DFT results

La4RuIr (Cmmm); PET-OMat-S (machine-learned potential); bulk modulus B 54 GPa
Ag2Au2SnPbO4 (C2); HSE06; calculated minimum vertical band gap 1.813 eV
ScGa2 (P6/mmm); r2SCAN (remark: without LO-TO splitting); maximum zone-center phonon frequency (no LO-TO splitting) 248 1/cm
Ni3Ge (P63/mmc), on the lattice of Ni3Sn; HSE06; density of states within about 0.2 eV of the Fermi energy 0.351 states/eV per atom
Ba6S5Te (C2/m); SevenNet-0 (machine-learned potential) (remark: without LO-TO splitting); maximum zone-center phonon frequency (no LO-TO splitting) 208 1/cm
ZnAt2 (I-42d); PET-MAD-S 1.6 (machine-learned potential); formation energy -0.71 eV per atom
CsCl-type RhIn (Pm-3m), -1.6% equibiaxial strain in (110); LDA; density of states within about 0.2 eV of the Fermi energy 0.552 states/eV per atom; average electron speed at the Fermi level 4.241 10⁵ m/s; ΔE vs. the undeformed cell 7.092 meV atom⁻¹; mean in-plane stress σ∥ (positive = tensile) -4.801 GPa
Pb2CuAuO4 (P4/mmm), in the unit cell of Ba2CuAuO4; HSE06; calculated energy band gap 0.00 eV
Mg6LaZr (P4/mmm); LDA; V/N 22.7 Å^3/atom
Sr2AgSi (Amm2); rev-vdW-DF2; density of states within about 0.2 eV of the Fermi energy 0.659 states/eV per atom; average electron speed at the Fermi level 3.198 10⁵ m/s
half-Heusler ErPtBi, -2% equibiaxial strain in (001); r2SCAN (remark: doubtful: the differences between the cells may be largely numerical noise or rounding); density of states within about 0.2 eV of the Fermi energy 2.256 states/eV per atom; average electron speed at the Fermi level 0.340 10⁵ m/s; spin polarization near the Fermi level -96.59 %
Mg2Hg5S7 (R3m), sheared by +4.5% between the [0001] and [1-100] axes; HSE06; lowest q = 0 optical phonon frequency ν_opt (minus sign if imaginary) 16.83 1/cm
PbNb2O6 (C2/m), -3% equibiaxial strain in (001); PBEsol; ΔE vs. the undeformed cell 15.82 meV atom⁻¹; mean in-plane stress σ∥ (positive = tensile) -5.703 GPa
HfCo2Cu (P4/mmm), in the unit cell of HfRh2Cu; HSE06 (remark: doubtful; without LO-TO splitting); maximum zone-center phonon frequency (no LO-TO splitting) 223 1/cm
Sc2CoAl8 (P4/mmm); MACE-MPA-0 (machine-learned potential) (remark: without LO-TO splitting); maximum zone-center phonon frequency (no LO-TO splitting) 359 1/cm
BAl6N6As (R3m); PBEsol (remark: without LO-TO splitting); maximum zone-center phonon frequency (no LO-TO splitting) 1099 1/cm